Computed values

## Ga<sub>4</sub>Al<sub>3</sub>Sb<sub>4</sub>As<sub>3</sub> (space group Imm2)
PET-OMat-S (machine-learned potential) results
lowest zone-centre optic mode frequency (negative when imaginary): 39.04 cm⁻¹